Simulation summary

We ran a collision-limit estimate on ωB97M-V//PBE0-D3(BJ) with Lindemann falloff on the gas-phase reaction CHCCHCCF2 → CHCCCCF2 + H (remark: not checked against measurements) and found that its common logarithm of an upper bound to k in s⁻¹ at 300 °C, N2 bath gas at 100 Pa is -14.7.